Simulation summary

r2SCAN molecular dynamics gives the recoil ejection of S from the surface of initially bare Mo(110), then modified (added S: 14.3 per nm²) (kick along the outward normal to the S atom, which has 1 S-Mo bond to the surface and is outermost, 0.84 nm² cell at 0 K, one trajectory after a recoil of 6.231 eV) a displacement of S along the outward surface normal after 8.89 fs of 0.53 angstrom, a displacement of S along the outward surface normal after 19.31 fs of 1.05 angstrom, a displacement of S along the outward surface normal after 31.59 fs of 1.56 angstrom, a displacement of S along the outward surface normal after 45.98 fs of 2.04 angstrom, a displacement of S along the outward surface normal after 65.74 fs of 2.55 angstrom and a displacement of S along the outward surface normal after 92.46 fs of 3.06 angstrom.